DFT results

RPBE//rev-vdW-DF2 run on the reaction Ir(CH2CHCHCH2)(Cp)* + O* → Ir(Cp)* + CH2CHCHCH2O* on Ir(211) precovered with 7.7 O per nm², 1.82 nm² cell (remark: the barrier may be too high, as the path starts above the reactants' lowest state; the barrier may be too low, as DFT didn't follow the whole path; DFT didn't follow the whole path) finished: activation energy relative to the separately adsorbed reactants = 1.64 eV
r2SCAN run on interstitial O in amorphous Ga-Zn oxide (Ga:Zn = 5:1) (remark: a learned potential made the glass; not checked against measurements; it may sooner change its charge at most sites; a lower hop is often missed) finished: standard deviation over sites of the lowest single-hop barrier (charge 0, the O-O bond passes to another pair of O) = 0.21 eV
r2SCAN run on amorphous In-Ga-O with In:Ga = 1:2, Ga atom (bonded to 4 O; 3.17 Å from the defect) at an O vacancy holding two H (charge 0; as two H on metals; the missing O was bonded to 2 Ga; nearest metals Ga at 1.7 Å, Ga at 1.9 Å, Ga at 2.6 Å, In at 3.4 Å and In at 3.5 Å) (remark: such values missed their lab check; a learned potential made the glass; includes a lasting rearrangement of the glass) finished: ⁷¹Ga NMR quadrupolar coupling parameter C_Q = 17.5 MHz, quadrupole asymmetry parameter η = 0.26
r2SCAN ΔSCF on r2SCAN+rVV10 geometries run on bare monoclinic-phase HfO₂ (1̄11) substrate, O atom (in C3H9OSi; bonded to Si, and to Hf of the surface) of reacted SiMe3(OH) (split into C3H9OSi (on Hf) and H (on O)), at a coverage of 0.76/nm² (remark: its lab check passed, but had no case like this; other products may be lower) finished: O 1s core-level binding energy (CLBE, from the surface's pre-adsorption vacuum level, aligned to one measured peak) = 535.23 eV, ΔBE(O 1s) vs. the substrate peak = -0.25 eV, initial-state contribution to the substrate-referenced oxygen 1s binding-energy shift = -0.87 eV, ΔBE_final(O 1s) vs. substrate peak = 0.62 eV
r2SCAN run on N₆Ta₅ [P6₃/mcm, hexagonal], migration of the Bi interstitial finished: Bader charge on Bi in the most stable configuration = 1.74 e, magnetic moment of Bi in the lowest-energy state = 0 Bohr magnetons, ground-state relaxation volume = 20.0 Å3, minimum Bi-N distance in the ground state = 2.19 angstrom
r2SCAN ΔSCF on HSE06 geometries run on amorphous ZrO2 on amorphous Al2O3, Zr atom (bonded to 6 O at 2.10 to 2.22 Å; 2.2 Å from the defect's centre; 2.6 Å into the amorphous ZrO2 from the interface) at an O vacancy (charge 0; 1.9 Å into the amorphous ZrO2 from the interface) in a stack (remark: atoms' shifts narrowly missed their lab check; one small model of the interface) finished: zirconium 3d binding energy minus its average over the interior of the amorphous ZrO₂ lacking the defect = -0.87 eV
r2SCAN run on amorphous Ga-Zn oxide (Ga:Zn = 1:5), Zn atom (bonded to 4 O and 1 H; to 4 O without the defect; 2.04 Å from the defect) at an O vacancy holding two H (charge 0; as two H on metals; the missing O was bonded to 1 Ga and 3 Zn; nearest metals Zn at 1.6 Å, Ga at 2.0 Å, Zn at 2.2 Å, Zn at 2.3 Å and Ga at 3.3 Å) (remark: such values missed their lab check; a learned potential made the glass) finished: ⁶⁷Zn quadrupolar coupling constant C_Q = 23.3 MHz, quadrupole asymmetry parameter η = 0.82
rev-vdW-DF2 run on SiF₃N(CH₃)₂(a) → SiF₂N(CH₃)₂(a) + F(a) on CoSi₂(110)-Co/Si (remark: the saddle is mainly another motion than the bond's breaking) finished: length of the breaking Si-F bond in the transition state = 1.73 angstrom, abs(ν_imag) at the TS, rigid slab = 44 1/cm, q_Bader(ads) at the TS = -0.33 e, zero-point energy contribution to the forward activation barrier = -0.03 eV